{"compound": "Ca₂Pt₃PdZn₄ intermetallic", "space_group": "P4̄m2", "system": "Cd_Zn defect (site 2 of 3), 1-in-16 replacement", "method": "DFT (PBEsol)", "energy of substitution [eV]": 0.5}
{"compound": "CoNiSi", "space_group": "Pnma", "system": "(110) surface, 4.4 Å film", "method": "DFT (PBEsol)", "density of states N(E) averaged over approximately EF ± 0.2 eV [states/eV per atom]": 1.028, "spin polarization ratio near the Fermi energy [%]": -34.79, "maximum atom-resolved spin moment [μ_B]": 1.161}
{"compound": "GeSi₃C", "space_group": "R3̄m", "method": "DFT (PBEsol)", "density of states N(E) averaged over approximately EF ± 0.4 eV [states/eV per atom]": 0.092}
{"compound": "barium ruthenium oxide BaRu₂O₆", "space_group": "Pbam", "system": "(100) slab, 9.0 Å thick", "method": "HSE06 hybrid DFT", "remark": "doubtful", "workfunction [eV]": 5.1}
{"compound": "Zr5NiPt2", "space_group": "P-4m2", "method": "DFT (PBEsol)", "average volume per atom [Å³/atom]": 18}
{"compound": "Ag₂CaSiS₄", "space_group": "I222", "method": "SCAN+rVV10", "calculated energy band gap [eV]": 0.8}
{"compound": "Au₈ZnAl₂ intermetallic", "space_group": "P1̄", "method": "DFT (PBEsol)", "average volume per atom [Å³/atom]": 17}
{"compound": "BiYO₂Se", "space_group": "Cmcm", "method": "SG4", "calculated energy band gap [eV]": 1.5}
{"compound": "AgCuZnGeTe4", "space_group": "I-4", "method": "r2SCAN+SOC", "remark": "doubtful: it includes the strain energy of another functional's geometry", "formation energy per atom [eV/atom]": -0.2}
{"compound": "TiSi₂NbC₄", "space_group": "P3m1", "system": "V_Nb[0] defect, 32-atom cell, μi = μi(pure element)", "method": "optB88-vdW", "remark": "doubtful: it includes the strain energy of another functional's geometry", "ΔEf [eV]": 3.7}
{"compound": "Ba2SrSeO6", "space_group": "Fm-3m", "system": "(110) surface, 11.8 Å film", "method": "DFT (PBEsol)", "surface energy [J/m^2]": 1.1}
{"compound": "CrMn2Al", "space_group": "P4/mmm", "method": "DFT-LDA", "remark": "doubtful: it includes the strain energy of another functional's geometry", "formation energy per atom [eV/atom]": 0.4}